DFT results

formula & symmetry & theory & result \\
\hline
monoclinic Gd3C2Cl3 & P21/m, No. 11 & PBE & ρ_calc 5.53 g/cm3; formation energy ΔEcp relative to the most competing phases 12 meV atom⁻¹; E_coh 5.30 eV per atom; density of states at the Fermi level 0.34 per eV per atom \\
orthorhombic chlorosilane & Cmc21, No. 36 & optB86b-vdW & ρ_calc 1.33 g/cm3; formation energy ΔEcp relative to the most competing phases 17 meV atom⁻¹ \\